| crystal | space group | case | functional | remark | principal ²⁹Si hyperfine value (smallest in size) [MHz] | principal ²⁹Si hyperfine value (middle in size) [MHz] | principal ²⁹Si hyperfine value (largest in size) [MHz] |
|---|---|---|---|---|---|---|---|
| 4H-SiC | P63mc | Cl on C's site next to Ti on Si's site, 4H polytype, charge 0, spin 1/2, on the quasi-cubic site of C and the quasi-cubic site of Si, about Cs symmetry, nucleus: Si with 4 C at 1.83 to 1.90 Å, 3.23 Å from the atom with the most spin, mean of 2 alike | HSE06 | the ground state is unsure; the isotropic part lacks core polarization | -9.50 | -10.2 | -12.7 |
| diamond cubic Si | Fd-3m | interstitial Rh, charge +1, spin 1, about Td symmetry, nucleus: Si with 4 Si at 2.33 to 2.35 Å, 4.82 Å from the atom with the most spin, mean of 4 alike | HSE06 | the isotropic part lacks core polarization | 3.25 | 3.25 | 3.94 |